1. (0001) surface of β-Si3N4 with NH2 and NH coverages of 6.0 and 6.0 nm⁻², C atom (in C6H18N3Zr; bonded to 2 H, N and C; one of 2 alike) of the adsorbed product of the step N-Zr(NEtMe)3* + NH3 → N-Zr(NH2)(NEtMe)2* + HNEtMe (earlier: Zr(NEtMe)4 binds at N-H and loses NEtMe as HNEtMe), at a coverage of 0.67/nm²: HSE06 ΔSCF on r2SCAN+rVV10 geometries (remark: not checked against measurements; the product may have lower forms) core-level C 1s binding-energy shift (relative to C bonded to 2 H, N and C in gaseous Zr(NEtMe)4) -1.57 eV
2. amorphous Al2O3 with 7.2 OH per nm², C atom (bonded to 2 C and Si) of intact adsorbed SiPh(OMe)3, coverage 0.45 per nm²: PBEsol ΔSCF on r2SCAN+rVV10 geometries (remark: not checked against measurements; one small patch, and a learned potential made the glass; the surface is metastable, as it has a lower form) core-level C 1s binding-energy shift (relative to C bonded to 2 C and Si in gaseous SiPh(OMe)3) 0.13 eV
3. OH-terminated amorphous SiO2 (4.1 OH nm⁻²), C atom (in C12H28HfO4; bonded to 3 H and C; one of 8 alike) of reacted Hf(OiPr)4 (split into C9H21HfO3 (on O) and C3H7O (on Si)), at a coverage of 0.34/nm²: PBEsol ΔSCF on r2SCAN+rVV10 geometries (remark: not checked against measurements; one small patch, and a learned potential made the glass; the surface is metastable, as it has a lower form; other products may be lower) core-level C 1s binding-energy shift (relative to C bonded to 3 H and C in gaseous Hf(OiPr)4) -0.14 eV
4. surface-hydroxylated m-ZrO2(-111) (4.5 OH_br/nm²), C atom (bonded to 3 H and N; one of 2 alike) of intact adsorbed HNMe2, at a coverage of 0.75/nm²: r2SCAN ΔSCF on r2SCAN+rVV10 geometries (remark: not checked against measurements) core-level C 1s binding-energy shift (relative to C bonded to 3 H and N in gaseous HNMe2) -0.76 eV, initial-state part of the C 1s shift (relative to C bonded to 3 H and N in gaseous HNMe2) 0.65 eV, final-state (screening) part of the C 1s shift (relative to C bonded to 3 H and N in gaseous HNMe2) -1.41 eV